Computed values

Compound  Symmetry  Case  Theory  Ionization energy [eV]
BiSb$_{3}$S$_{6}$  P2$_{1}$/m  (100) slab, outermost layer Sb, subsurface 2 S, Sb and S, from the bulk band edges  HSE06  5.39
ZnTa$_{2}$N$_{4}$  Fd$\bar{3}$m  (110) slab, outermost layer half a plane of Ta, subsurface N, from the bulk band edges  HSE06  4.45
calcite-type InBO3  R-3c  (10-14) surface, ending in O over InBO, from the bulk band edges  r2SCAN  7.66
InGaO$_{3}$  R$\bar{3}$  (10$\bar{1}$1) slab, outermost layer O, subsurface Ga, from the bulk band edges  HSE06  8.95
Ba(NH$_{3}$)(BH$_{4}$)$_{2}$  Pnma  (100) slab, outermost layer 2 H (out of H$_{2}$B), subsurface B (out of H$_{2}$B) and H, from the bulk band edges  HSE06  8.41
Ag$_{2}$PdF$_{4}$  I4/mmm  (301) slab, outermost layer 2 F (out of AgF$_{2}$), subsurface Ag (out of AgF$_{2}$) and Pd, from the bulk band edges  HSE06  8.02
Cu$_{6}$SnWS$_{8}$  F$\bar{4}$3m  (110) slab, outermost layer half a plane of Cu$_{4}$S$_{4}$, subsurface Cu$_{2}$SnWS$_{4}$, from the bulk band edges  HSE06  5.65
Mg$_{2}$SiO$_{4}$  P$\bar{3}$m1  (10$\bar{1}$0) slab, outermost layer SiO, subsurface 2 O, from the bulk band edges  r2SCAN  8.31